formula, symmetry, system, theory, remark, result
Re2MoO9, Cmmm, "Va_O⁰ (site 4 of 4), 24 atoms/cell", PBE, doubtful, density of states within about 0.4 eV of the Fermi level 0.381 states/eV per atom
Zr3CN, R3c, "N_i⁰, 30 atoms/cell", AM05, -, density of states within about 0.4 eV of the Fermi level 0.508 states/eV per atom
BaMg2Sb2, P4/nmm, -, r²SCAN+rVV10, -, density of states within about 0.4 eV of the Fermi level 0.326 states/eV per atom
PdAu2Ag, P2/m, -, PBEsol, -, density of states within about 0.4 eV of the Fermi level 0.342 states/eV per atom; shear modulus (Hill average) 38.26 GPa; Young's modulus (Hill average) 106.7 GPa
GaAl5As6, C2/m, -, LDA, -, density of states within about 0.4 eV of the Fermi level 0.294 states/eV per atom
GaInSb2, P3m1, -, WC, -, density of states within about 0.4 eV of the Fermi level 0.057 states/eV per atom
TaMoS2Te2, P3m1, -, LDA, doubtful, density of states within about 0.4 eV of the Fermi level 0.457 states/eV per atom
Ti4NbN5, C2/m, "Va_Ti⁰ (site 1 of 2), 30 atoms/cell", PBEsol, -, density of states within about 0.4 eV of the Fermi level 0.370 states/eV per atom
W2MoN3, P-6m2, with +2% equibiaxial strain applied parallel to (0001), LDA, -, density of states within about 0.4 eV of the Fermi level 0.541 states/eV per atom
ZrTaB4, P6/mmm, -, PBE, -, density of states within about 0.4 eV of the Fermi level 0.233 states/eV per atom
RhPb2, I4/mcm, -, PBE, -, density of states within about 0.4 eV of the Fermi level 0.600 states/eV per atom
HfTi3N4, R-3m, "neutral Hf vacancy, 32-atom cell", LAK, -, density of states within about 0.4 eV of the Fermi level 0.346 states/eV per atom